Computed values

C substituting for O together with added H near the amorphous SiO<sub>2</sub>/amorphous InGaZnO<sub>4</sub> interface (structural model 2), 1.7 Å into the a-SiO<sub>2</sub> from interface 1 by TASK (remark: one site in one model; shallow levels aren't counted; the passivant doesn't stay bonded at the defect; includes a wider rearrangement of the stack) => stable charge state at the a-InGaZnO<sub>4</sub> VBM 4 e, equilibrium charge state at E<sub>F</sub> = E<sub>C</sub> in a-InGaZnO<sub>4</sub> 0.00 e
defect complex of an oxygen vacancy and an added sulfur atom near the a-Al<sub>2</sub>O<sub>3</sub>/a-InGaZnO<sub>4</sub> heterointerface, 0.4 Å into the a-Al<sub>2</sub>O<sub>3</sub> from interface 2 by TASK (remark: one site in one model; shallow levels aren't counted; includes a wider rearrangement of the stack; its depth differs with its charge) => stable charge state at the a-InGaZnO<sub>4</sub> VBM 4 e, equilibrium charge state at E<sub>F</sub> = E<sub>C</sub> in a-InGaZnO<sub>4</sub> 0.00 e